| formula | system | functional | remark | result |
|---|---|---|---|---|
| Hf monomer on the bare WC(0001) surface with W termination | - | transition-state theory on RPBE with r2SCAN+rVV10's prefactor | the same calculation in r2SCAN+rVV10 missed its lab check on barriers | k_hop per path along the easiest direction (T = 25 °C) 2.3e+09 s⁻¹; k_hop per path along the easiest direction (T = 100 °C) 8.3e+09 s⁻¹; k_hop per path along the easiest direction (T = 250 °C) 3.7e+10 s⁻¹ |
| thermal ALD of NiAl on Al-terminated NiAl(100) using Ni(iPr-amd)2 followed by Al(C2H5)3 | doses: 10 Pa for 2 s then 100 Pa for 10 s, with 5 s purges, iPr-amd: N,N'-diisopropylacetamidinate | a mean-field microkinetic model on RPBE//rev-vdW-DF2 (worse than guessing on published processes) | this model missed its lab check; the model has no sink for the precursor's carbon, so any that stays limits growth; no growth of NiAl; that may be false, as this functional puts deposition too far uphill; not yet steady | net growth per cycle of aluminum at a deposition temperature of 100 °C 0.15 atoms/nm²; net growth per cycle of nickel at a deposition temperature of 100 °C 0.00 atoms/nm² |